Calculated properties

According to PET-OMAD-S (machine-learned potential), orthorhombic ZrSc2As2Se2 (Pmmm, #47) (biaxially strained by +2% in the (001) plane) has an energy relative to the unstrained cell of 11.56 meV/atom and a mean in-plane stress, positive in tension of 4.079 GPa.